First-principles data

When Mn impurity in titanium disilicide [Fddd] (chemical potentials bounded by the elemental phases or spontaneous vacancy formation, competing compounds not considered) is calculated with DFT (r2SCAN) (remark: not checked against measurements), the equilibrium interstitial diffusion activation energy Q in the Ti-rich limit, measured from its lowest-energy site is 2.53 eV and the equilibrium interstitial diffusion activation energy Q in the Si-rich limit, measured from its lowest-energy site is 3.14 eV. We ran PBEsol on r2SCAN geometries on Cu impurity in tantalum metal [P4₂/mnm] (remark: the same calculation in r2SCAN missed its lab check) and found that its equilibrium E_a for interstitial diffusion, from the ground-state site is 3.16 eV. We ran DFT (r2SCAN) on Au impurity in titanium monocarbide [Fm-3m] (chemical potentials bounded by the elemental phases or spontaneous vacancy formation, competing compounds not considered) (remark: not checked against measurements) and found that its equilibrium interstitial diffusion activation energy Q in the Ti-rich limit, measured from its lowest-energy site is 7.82 eV and its equilibrium interstitial diffusion activation energy Q in the C-rich limit, measured from its lowest-energy site is 7.02 eV. We ran DFT (r2SCAN) on Co impurity in nickel monosilicide [Pnma] (chemical potentials bounded by the elemental phases or spontaneous vacancy formation, competing compounds not considered) (remark: not checked against measurements) and found that its equilibrium interstitial diffusion activation energy Q in the Ni-rich limit, measured from its lowest-energy site is 3.25 eV and its equilibrium interstitial diffusion activation energy Q in the Si-rich limit, measured from its lowest-energy site is 4.20 eV. We ran RPBE on r2SCAN geometries on Ta impurity in titanium mononitride [Fm-3m] (chemical potentials bounded by the elemental phases or spontaneous vacancy formation, competing compounds not considered) (remark: not checked against measurements; this route is in doubt) and found that its equilibrium interstitial diffusion activation energy Q in the Ti-rich limit, measured from its lowest-energy site is 11.48 eV and its equilibrium interstitial diffusion activation energy Q in the N-rich limit, measured from its lowest-energy site is 13.24 eV. We ran optB86b-vdW on r2SCAN geometries on dissolved Ni in Ti5Si3 [P63/mcm] (rich limits set by the pure elements or spontaneous vacancies, ignoring other compounds) (remark: not checked against measurements; a lower electronic state may exist) and found that its equilibrium interstitial diffusion activation energy Q in the Ti-rich limit, measured from its lowest-energy site is 1.04 eV and its equilibrium interstitial diffusion activation energy Q in the Si-rich limit, measured from its lowest-energy site is 0.91 eV. We ran DFT (r2SCAN) on Al impurity in dimolybdenum nitride [I4₁/amd] (chemical potentials bounded by the elemental phases or spontaneous vacancy formation, competing compounds not considered) (remark: not checked against measurements; the host's order may not be its lowest; the perfect host can distort, which makes this less sure; a lower, rearranged form of the interstitial may be missing; a lower, disordered structure isn't counted; this route is in doubt) and found that its equilibrium interstitial diffusion activation energy Q in the Mo-rich limit, measured from its lowest-energy site is 6.52 eV and its equilibrium interstitial diffusion activation energy Q in the N-rich limit, measured from its lowest-energy site is 6.55 eV. We ran RPBE on r2SCAN geometries on Co impurity in niobium metal [Im-3m] (remark: the same calculation in r2SCAN missed its lab check) and found that its equilibrium E_a for interstitial diffusion, from the ground-state site is 2.04 eV.